Computed values

Crystal, Space group, System, Method, Remark, Result
dimolybdenum nitride (Mo2N), No. 141, "tungsten diffusion via vacancies, substitutional on the Mo site, paired with V_Mo", HSE06 on r²SCAN geometries, "not checked against measurements; the host's order may not be its lowest; the perfect host can distort, which makes this less sure; a lower path may be missing; a hybrid on so coarse a k-mesh is unreliable in a metal; activation energies built on it missed their lab check", migration barrier (along [100]) 2.65 eV
dimolybdenum carbide (Mo2C), No. 60, "molybdenum diffusion via vacancies, self-diffusion, axes a < c < b", optB86b-vdW on r²SCAN geometries, not checked against measurements; activation energies built on it missed their lab check, migration barrier (within the (010) plane) 2.49 eV; upper bound on the migration barrier (in all three dimensions) 2.57 eV
adatom of silicon on C49 ZrSi2(001) with both Si and Zr in the outermost layer, -, ideal bulk-truncated surface, RPBE, the same calculation in r2SCAN missed its lab check on pure metals' adatoms; a lower path may exist; this ideal face wouldn't be stable in equilibrium, migration barrier (across [100]) 1.77 eV; migration barrier counted from the lowest metastable state on its path (across [100]) 1.45 eV
VN, P-6m2, "Ru migration by the vacancy mechanism, on V's site, paired with a vacancy of V", optB86b-vdW on r²SCAN geometries, not checked against measurements; activation energies built on it missed their lab check, migration barrier (along [001]) 2.92 eV; upper bound on the migration barrier (in all three dimensions) 3.41 eV; top of the highest hop in which the guest moves (above the lowest guest-vacancy pair) 1.40 eV
gallium arsenide (GaAs), -, "vacancy-assisted diffusion of substitutional silicon on gallium sites, path: the lowest for long-range travel, charge -2", DFT-r2SCAN, -, migration barrier 2.45 eV
MgO, Fm-3m, "Al migration by the interstitial mechanism, path: the lowest for long-range travel, charge +3", DFT-HSE06, not checked against measurements, migration barrier 1.24 eV; migration volume (positive if pressure raises the barrier) 0.2 Å³; slope of the migration barrier with tensile biaxial strain in the (001) plane -2 meV/%; slope of the migration barrier with tensile strain under uniaxial stress along [110] (minimum over orientations) -11 meV/%; slope of the migration barrier with tensile strain under uniaxial stress along [110] (maximum over orientations) 8 meV/%
TiB2, P6/mmm, "Ni migration by the vacancy mechanism, on Ti's site, paired with a vacancy of Ti", PBEsol on r²SCAN geometries, not checked against measurements; an upper bound; activation energies built on it missed their lab check, migration barrier (within the (001) plane) 4.92 eV; upper bound on the migration barrier (in all three dimensions) 8.74 eV; top of the highest hop in which the guest moves (above the lowest guest-vacancy pair) 1.57 eV
diffusion of the Si vacancy along the (211) twin boundary in C11b MoSi2, -, -, DFT-PBEsol, not checked against measurements, "migration barrier (along [1-20]) 0.90 eV; migration barrier (along [21-5]) 0.90 eV; migration barrier in the easiest direction minus the bulk's 0.31 eV; migration barrier in the easiest direction minus the bulk's, plus the segregation energy -0.97 eV"
the Ni adatom on Si-terminated fluorite NiSi2(111), -, "ideal cut, lowest-energy termination", DFT-r2SCAN, this method missed its lab check on pure metals' adatoms; a lower path may exist; this ideal face wouldn't be stable in equilibrium, migration barrier 1.58 eV
zinc oxide (ZnO), -, "vacancy-assisted diffusion of substitutional nickel on zinc sites, path: the lowest for long-range travel within one plane, charge -2", DFT-HSE06, not checked against measurements, migration barrier 1.12 eV
HfO2, Pca21, "Mn migration by the interstitial mechanism, path: the lowest for long-range travel along one line, charge +3", DFT-r2SCAN, depends on the cell's size; not checked against measurements, migration barrier 2.43 eV; migration volume (positive if pressure raises the barrier) 6.8 Å³
Ni vacancy on Al/Ni-terminated D513 Ni2Al3(11-20), -, ideal bulk-truncated surface, DFT-r2SCAN, this method missed its lab check on pure metals' adatoms; a lower path may exist; this ideal face wouldn't be stable in equilibrium, "migration barrier (along [001]) 2.04 eV; activation energy of diffusion, formation plus migration (along [001], stoichiometric crystal at 300 °C) 2.29 eV"
Ni5Al3, Cmmm, "Al vacancy, with the a axis shorter than b", DFT-r2SCAN, this method missed its lab check on diffusion in compounds; a lower path may exist, "migration barrier (along a) 2.49 eV; activation energy of diffusion, formation plus migration (along a, stoichiometric crystal at 300 °C) 4.02 eV"
nickel monosilicide (NiSi), No. 62, Si_{i} defect, RPBE, the same calculation in r2SCAN missed its lab check on diffusion in compounds; its lowest form is Si on Ni's site plus Ni interstitial, "migration barrier (along a) 1.54 eV; activation energy of diffusion, formation plus migration (along a, stoichiometric crystal at 300 °C) 4.12 eV; migration barrier counted from the lowest metastable state on its path (along a) 0.84 eV; migration barrier (along b) 1.04 eV; activation energy of diffusion, formation plus migration (along b, stoichiometric crystal at 300 °C) 3.63 eV; migration barrier counted from the lowest metastable state on its path (along b) 0.34 eV"
titanium trialuminide (TiAl3), No. 139, "lithium diffusion via vacancies, substitutional on the Al site, paired with V_Al", optB86b-vdW on r²SCAN geometries, not checked against measurements; an upper bound; activation energies built on it missed their lab check, migration barrier (within the (001) plane) 1.17 eV; upper bound on the migration barrier (in all three dimensions) 1.49 eV; top of the highest hop in which the guest moves (above the lowest guest-vacancy pair) 0.88 eV
fluorite-type cobalt disilicide, -, "vacancy-assisted diffusion of substitutional molybdenum on cobalt sites, path: the lowest for long-range travel", DFT-r2SCAN, not checked against measurements, migration barrier 2.60 eV; migration volume (positive if pressure raises the barrier) 6.0 Å³; slope of the migration barrier with tensile biaxial strain in the (001) plane (minimum over orientations) -177 meV/%; slope of the migration barrier with tensile biaxial strain in the (001) plane (maximum over orientations) 105 meV/%; slope of the migration barrier with tensile strain under uniaxial stress along [100] (minimum over orientations) -120 meV/%; slope of the migration barrier with tensile strain under uniaxial stress along [100] (maximum over orientations) 55 meV/%
4H-silicon carbide, No. 186, "vacancy-assisted diffusion of substitutional sulfur on silicon sites, path: the lowest for long-range travel within one plane, charge -2", DFT-HSE06, not checked against measurements, migration barrier 4.66 eV
titanium disilicide (TiSi2), No. 70, "germanium diffusion via vacancies, on the Si sublattice, in a pair with one Si vacancy, cell setting with a < b < c", optB86b-vdW on r²SCAN geometries, not checked against measurements; activation energies built on it missed their lab check, migration barrier (within the (001) plane) 0.53 eV; upper bound on the migration barrier (in all three dimensions) 0.72 eV; top of the highest hop in which the guest moves (above the lowest guest-vacancy pair) 0.40 eV
diffusion of the interstitial O in bulk C11b WSi2, -, -, RPBE, not checked against measurements, migration barrier 0.88 eV
tantalum trialuminide (Al3Ta), No. 139, "Ta–vacancy pair on the Al sublattice, Al3Ti-type structure", DFT-r2SCAN, this method missed its lab check on diffusion in compounds, "migration barrier (in the basal plane) 1.54 eV; activation energy of diffusion, formation plus migration (in the basal plane, stoichiometric crystal at 300 °C) 4.33 eV; migration barrier counted from the lowest metastable state on its path (in the basal plane) 0.70 eV; migration barrier (along c) 1.89 eV; activation energy of diffusion, formation plus migration (along c, stoichiometric crystal at 300 °C) 4.68 eV"
cubic Y2O3, Ia-3, "H migration by the interstitial mechanism, path: the lowest for long-range travel, charge +1", DFT-r2SCAN, not checked against measurements, migration barrier 0.92 eV; migration volume (positive if pressure raises the barrier) 0.7 Å³; slope of the migration barrier with tensile biaxial strain in the (001) plane (minimum over orientations) -97 meV/%; slope of the migration barrier with tensile biaxial strain in the (001) plane (maximum over orientations) 51 meV/%; slope of the migration barrier with tensile strain under uniaxial stress along [110] (minimum over orientations) -80 meV/%; slope of the migration barrier with tensile strain under uniaxial stress along [110] (maximum over orientations) 27 meV/%
diffusion of the interstitial C along the Σ5 (310)[001] symmetric tilt grain boundary in CsCl-type RuAl, -, -, DFT-r2SCAN, not checked against measurements, "migration barrier (along [001]) 0.52 eV; migration barrier (along [1-30]) 2.20 eV; migration barrier in the easiest direction minus the bulk's -1.20 eV; migration barrier in the easiest direction minus the bulk's, plus the segregation energy -2.02 eV"
Si adatom on Si-terminated W5Si3-type W5Si3(100), -, "bulk-truncated surface, most stable termination", DFT-PBEsol, the same calculation in r2SCAN missed its lab check on pure metals' adatoms, "migration barrier (along [001]) 0.78 eV; activation energy of diffusion, formation plus migration (along [001], stoichiometric crystal at 300 °C) 1.34 eV"
Si adatom on Si-terminated A15 Mo3Si(111), -, "bulk-truncated surface, most stable termination", RPBE, the same calculation in r2SCAN missed its lab check on pure metals' adatoms; a lower path may exist; this ideal face wouldn't be stable in equilibrium, migration barrier 1.19 eV
copper dialuminide (CuAl2), No. 140, "aluminum diffusion via vacancies, self-diffusion", DFT-r2SCAN, not checked against measurements; activation energies built on it missed their lab check, migration barrier (within the (110) plane) 0.56 eV; upper bound on the migration barrier (in all three dimensions) 1.05 eV
diniobium nitride (Nb2N), No. 162, "cobalt diffusion via vacancies, substitutional on the Nb site, paired with V_Nb", optB86b-vdW on r²SCAN geometries, not checked against measurements; a lower path may be missing; activation energies built on it missed their lab check, migration barrier (within the (001) plane) 2.72 eV; upper bound on the migration barrier (in all three dimensions) 3.07 eV; top of the highest hop in which the guest moves (above the lowest guest-vacancy pair) 1.97 eV
Co, Fm-3m, "Co migration by the vacancy mechanism, path: a nearest-neighbour hop", RPBE, -, migration barrier 0.97 eV
palladium monovacancy on the mixed palladium–silicon termination of Fe2P-type Pd2Si(11-21), -, "as-cleaved surface cell kept, top atoms shifted to the lowest minimum found", RPBE, "the same calculation in r2SCAN missed its lab check on pure metals' adatoms; the crystal distorts easily, so it may depend on the cell; the path runs obliquely to this direction", "migration barrier (along [11-2]) 0.86 eV; activation energy of diffusion, formation plus migration (along [11-2], stoichiometric crystal at 300 °C) 1.45 eV; migration barrier (across [11-2]) 0.87 eV; activation energy of diffusion, formation plus migration (across [11-2], stoichiometric crystal at 300 °C) 1.46 eV"
Al2Ti, No. 65, "V_{Ti} defect, axes labelled so that a is shorter than b", RPBE, the same calculation in r2SCAN missed its lab check on diffusion in compounds; uses lower magnetic states in which it wasn't relaxed, "migration barrier (along a) 2.20 eV; activation energy of diffusion, formation plus migration (along a, stoichiometric crystal at 300 °C) 3.45 eV; migration barrier (along b) 2.20 eV; activation energy of diffusion, formation plus migration (along b, stoichiometric crystal at 300 °C) 3.46 eV"
diffusion of the Ni self-interstitial along the coincidence interface of Si-terminated NiSi2(111) with Ta-terminated WC-type TaN(0001), -, "7:12 lattice match, 10.9° rotation, strains of -1% and -1% in TaN", DFT-r2SCAN, this method missed its lab check; an idealized interface; a path might leave an antisite behind, "migration barrier (along [-101]) 1.58 eV; migration barrier (along [1-21]) 1.58 eV; migration barrier in the easiest direction minus the bulk's -0.11 eV; migration barrier in the easiest direction minus the bulk's, plus the segregation energy -1.91 eV"
Ru2Al3, I4/mmm, Ru on Al's site paired with one Al vacancy, DFT-PBEsol, the same calculation in r2SCAN missed its lab check on diffusion in compounds; its lowest form is Ru vacancy plus 2 × Ru on Al's site; a lower path may exist; uses lower magnetic states in which it wasn't relaxed, "migration barrier (along c) 2.76 eV; activation energy of diffusion, formation plus migration (along c, stoichiometric crystal at 300 °C) 6.08 eV; saddle-point energy relative to the unreconstructed defect (along c) 2.36 eV"
TiAlN2, No. 141, "interstitial cobalt (Co_{i}) diffusion, chemically ordered alloy", HSE06 on r²SCAN geometries, not checked against measurements; a hybrid on so coarse a k-mesh is unreliable in a metal, migration barrier (along [100]) 1.32 eV